First-principles data

According to r2SCAN meta-GGA, Rh$_6$MoTi (P4/mmm) has a states at the Fermi level of 0.50 per eV per atom. According to r2SCAN meta-GGA, ZnCu$_5$ (Amm2) has a states at the Fermi level of 0.29 per eV per atom. According to r2SCAN meta-GGA, Pt$_2$B (Fddd) has a states at the Fermi level of 0.26 per eV per atom. According to r2SCAN meta-GGA, CoFe$_3$As$_4$ (Pm) has a states at the Fermi level of 0.34 per eV per atom. At the r2SCAN meta-GGA level, CuSr$_2$Ge$_2$Si (Fmmm) shows a states at the Fermi level of 0.15 per eV per atom. At the r2SCAN meta-GGA level, Al$_3$Au$_9$Sr$_2$ (C2/c) shows a states at the Fermi level of 0.34 per eV per atom. At the r2SCAN meta-GGA level, Sc3Ni2Zn9 (Immm) shows a states at the Fermi level of 0.64 per eV per atom. At the r2SCAN meta-GGA level, ZnNbTi (Fmm2) shows a states at the Fermi level of 0.57 per eV per atom. At the r2SCAN+rVV10 level, Ac$_2$SI$_2$ (R$\bar{3}$m) shows a states at the Fermi level of 0.26 per eV per atom. According to r2SCAN meta-GGA, Sc3PdAl3Si2 (P-62m) has a states at the Fermi level of 0.40 per eV per atom. At the r2SCAN meta-GGA level, Zn$_2$Au$_8$Ca (C2/m) shows a states at the Fermi level of 0.21 per eV per atom. According to r2SCAN meta-GGA, AuPd$_2$Sr$_2$ (Immm) has a states at the Fermi level of 0.29 per eV per atom.